DFT results

formula; system; theory; remark; spacing between the facing atomic planes of layers 1 and 2 (from the bottom) [Å]; spacing between the facing atomic planes of layers 2 and 3 (from the bottom) [Å]; spacing between the facing atomic planes of layers 3 and 4 (from the bottom) [Å]; spacing between the facing atomic planes of layers 4 and 5 (from the bottom) [Å]
5-layer stack of WSe2 in AbA BcB CaC AbA BaB stacking; anion positions in capital letters, lowest atomic plane first; optB86b-vdW; not checked against measurements; 3.197; 3.197; 3.198; 3.187
van der Waals stack of 5 WS2 monolayers in AbA-BcB-AbA-CaC-AcA registry; anion positions in capital letters, lowest atomic plane first; rev-vdW-DF2; not checked against measurements; 3.051; 3.050; 3.050; 3.056